Computed values

With r2SCAN+rVV10, we obtain for YScO₃(001) [Pnma] grown on BaMg₂Sb₂(101̄1) [P3̄m1] a work of separation of 0.993 J/m^2, a minimum interfacial distance of 1.97 Å and an interface dipole of -0.175 eV.
Calculations on Pm-3m LaPd3(100) on F-43m GaP(110) with r2SCAN+rVV10 yield a minimum interfacial distance of 2.31 Å and an interface dipole of -0.133 eV.
Calculations on Ir(111) [Fm3̄m] grown on MnIr(101) [P4/mmm] with r2SCAN+rVV10 yield a work of separation of 5.44 J/m^2, a minimum interfacial distance of 2.68 Å and a work function of Ir minus that of MnIr of 0.660 eV.
With r²SCAN, we obtain for CDyRu₂Si (Cmcm, orthorhombic) a shear modulus G of 84 GPa and an elastic modulus of 222 GPa.
With r2SCAN+rVV10 with HSE06 band edges, we obtain for LaAlO₃(112̄0) [R3̄c] deposited on ScAlO₃(001) [Pnma] a valence band offset of LaAlO₃ with respect to ScAlO₃ of -0.287 eV and a conduction band offset of LaAlO₃ with respect to ScAlO₃ of -1.58 eV.
Calculations on R-3c Al2O3(01-12) on Ia-3 Sc2O3(100) with r2SCAN+rVV10 with HSE06 band edges yield a valence band offset of Al₂O₃ with respect to Sc₂O₃ of -1.37 eV and a conduction band offset of Al₂O₃ with respect to Sc₂O₃ of 1.14 eV.
Calculations on P63/mmc Mg(0001) on P4/mmm FePt(001), fit 4 with r2SCAN+rVV10 yield a work of separation of 3.62 J/m^2, a minimum interfacial distance of 2.59 Å and a work function of Mg minus that of FePt of -1.35 eV.
Calculations on a (103)-oriented surface of B₂Be₃Li₂O₈Zn (P4̄, tetragonal) with r²SCAN yield a surface energy γ of 1.4 J/m^2.
Calculations on LiBr(110) [Fm3̄m] grown on CuAlS₂(101) [I4̄2d], coincidence cell 3 with r2SCAN+rVV10 yield a work of separation of 0.526 J/m^2, a minimum interfacial distance of 2.36 Å and an interface dipole of -1.56 eV.
Calculations on Fm-3m LiF(100) on P63/mmc LaSeF(10-10) with r2SCAN+rVV10 with HSE06 band edges yield a valence band offset of LiF with respect to LaSeF of -4.55 eV and a conduction band offset of LiF with respect to LaSeF of 4.85 eV.
Calculations on CdTe(100) [F4̄3m] deposited on SrSi₆N₈(100) [Imm2] with r2SCAN+rVV10 with HSE06 band edges yield a valence band offset of CdTe with respect to SrSi₆N₈ of 1.60 eV and a conduction band offset of CdTe with respect to SrSi₆N₈ of -1.55 eV.
Calculations on an In₀.₃₁₂₅Ga₀.₆₈₇₅As/In₀.₁₂₅Ga₀.₈₇₅As heterostructure on a (001) GaAs substrate with HSE06 + spin-orbit coupling yield a conduction band offset of In₀.₁₂₅Ga₀.₈₇₅As with respect to In₀.₃₁₂₅Ga₀.₆₈₇₅As of 0.140 eV, a valence band offset of In₀.₃₁₂₅Ga₀.₆₈₇₅As with respect to In₀.₁₂₅Ga₀.₈₇₅As of 0.0709 eV, a theoretical energy gap of In₀.₃₁₂₅Ga₀.₆₈₇₅As of 0.878 eV and a theoretical energy gap of In₀.₁₂₅Ga₀.₈₇₅As of 1.09 eV.
Calculations on CaZrO₃(001) [Pnma] deposited on LaScO₃(001) [Pnma] with r2SCAN+rVV10 with HSE06 band edges yield a valence band offset of CaZrO₃ with respect to LaScO₃ of -0.363 eV and a conduction band offset of CaZrO₃ with respect to LaScO₃ of -0.570 eV.
With r2SCAN+rVV10, we obtain for Fm-3m TaN(100) on P42/nmc HfO2(001) (remark: this method failed a lab check: work of separation) a work of separation of 2.30 J/m^2.
With r2SCAN+rVV10, we obtain for Lu(0001) [P6₃/mmc] grown on Mg₂Ge(111) [Fm3̄m] (remark: this method failed a lab check: work of separation) a work of separation of 1.67 J/m^2.
With a dielectric-dependent hybrid + spin-orbit coupling, we obtain for a Sr₀.₅Pb₀.₅TiO₃/Sr₀.₅Pb₀.₅Sn₀.₅Ti₀.₅O₃ heterostructure on a (001) Sr₀.₅Pb₀.₅Sn₀.₅Ti₀.₅O₃ substrate a valence band offset of Sr₀.₅Pb₀.₅TiO₃ with respect to Sr₀.₅Pb₀.₅Sn₀.₅Ti₀.₅O₃ of 0.265 eV, a theoretical energy gap of Sr₀.₅Pb₀.₅TiO₃ of 2.62 eV and a theoretical energy gap of Sr₀.₅Pb₀.₅Sn₀.₅Ti₀.₅O₃ of 3.82 eV.
Calculations on Hf(0001) on HfO₂(001) (tetragonal zirconia structure) with r2SCAN+rVV10 (remark: this method failed a lab check: a work of adhesion's change between two substrates) yield a work of separation of 2.37 J/m^2, an adhesion work (no more than twice the surface energy of the metal) of 2.37 J/m^2 and a Young's contact angle of 84.6 °.
Calculations on AlAs(110) [F4̄3m] grown on AlInAs₂(112) [P4̄m2] [zincblende (110)] with r2SCAN+rVV10 yield a work of separation of 1.78 J/m^2, a minimum interfacial distance of 2.45 Å and an interface dipole of 0.0600 eV.
Calculations on Al₂Mg₅Te₈ (I4̄m2, tetragonal) with r2SCAN+rVV10 yield a theoretical density of 4.04 g/cc, an E_hull (compound itself excluded from the hull) of 30 meV/atom and a cohesive energy of 3.28 eV/atom.
With r2SCAN+rVV10, we obtain for Y₂C(0001) [R3̄m] grown on V₂AlC(0001) [P6₃/mmc] a work of separation of 3.06 J/m^2, a minimum interfacial distance of 2.97 Å and a work function of Y₂C minus that of V₂AlC of -0.908 eV.
With r2SCAN+rVV10 with HSE06 band edges, we obtain for ZnS(110) [F4̄3m] deposited on Ge₂Sb₂Te₅(0001) [P3̄m1] a valence band offset of ZnS with respect to Ge₂Sb₂Te₅ of -1.85 eV and a conduction band offset of ZnS with respect to Ge₂Sb₂Te₅ of 1.22 eV.
Calculations on BNiTa (P6̄2m, hexagonal) with r²SCAN yield a theoretical density of 12.73 g/cc, an E_hull (compound itself excluded from the hull) of 72 meV/atom, a cohesive energy of 6.87 eV/atom and a total DOS at the Fermi energy of 0.27 per eV per atom.
With r2SCAN+rVV10 with HSE06 band edges, we obtain for BiVO₄(010) [C2/c] deposited on LiCl(100) [Fm3̄m] a valence band offset of BiVO₄ with respect to LiCl of 0.0290 eV and a conduction band offset of BiVO₄ with respect to LiCl of -4.73 eV.
With r2SCAN+rVV10, we obtain for NbN (P-62m) (partner: Zn(0001)) a work of adhesion to Zn(0001) (r2SCAN+rVV10) of 2.10 J/m^2 and a ratio of work of adhesion to work of cohesion for the interface with Zn(0001) (DFT, r2SCAN+rVV10) of 1.76.
With r²SCAN, we obtain for O₃ScY (R3c, rhombohedral) a shear modulus G of 78 GPa and an elastic modulus of 200 GPa.
With r2SCAN+rVV10, we obtain for GaAs(100) [F4̄3m] grown on Ba₂SnO₄(001) [I4/mmm] a work of separation of 1.01 J/m^2, a minimum interfacial distance of 1.91 Å and an interface dipole of 3.05 eV.
Calculations on CaF₂(111) [Fm3̄m] deposited on Sb₂Te₃(0001) [R3̄m] with r2SCAN+rVV10 with HSE06 band edges yield a valence band offset of CaF₂ with respect to Sb₂Te₃ of -5.27 eV and a conduction band offset of CaF₂ with respect to Sb₂Te₃ of 4.01 eV.
With r2SCAN+rVV10 with HSE06 band edges, we obtain for CaTe(100) [Fm3̄m] deposited on Ca₄P₂O(001) [I4/mmm] a valence band offset of CaTe with respect to Ca₄P₂O of 0.303 eV and a conduction band offset of CaTe with respect to Ca₄P₂O of 0.291 eV.
With r2SCAN+rVV10, we obtain for BaCl₂(001) [Pnma] grown on PbCl₂(001) [Pnma] a work of separation of 0.748 J/m^2, a minimum interfacial distance of 3.04 Å and an interface dipole of 0.0457 eV.
Calculations on CoAl(110) on N-ended TaN(10−12) (tungsten carbide structure) with r2SCAN+rVV10 yield a work of separation of 2.46 J/m^2, an adhesion work (no more than twice the surface energy of the metal) of 2.46 J/m^2, a Young's contact angle of 94.5 ° and a film–substrate separation of 1.45 Å.
With r2SCAN+rVV10 with HSE06 band edges, we obtain for a film of LaNi₂(111) [Fd3̄m] on BeO(101̄0) [P6₃mc] (remark: this method failed a lab check: a barrier's change between two metals on one substrate) a Schottky barrier Φ_n of 4.89 eV and a Schottky barrier Φ_p of 4.71 eV.
With r2SCAN+rVV10 with HSE06 band edges, we obtain for I-42d CuAlSe2(110) on Cc Cu2GeSe3(010) a valence band offset of CuAlSe₂ with respect to Cu₂GeSe₃ of -0.833 eV and a conduction band offset of CuAlSe₂ with respect to Cu₂GeSe₃ of 0.994 eV.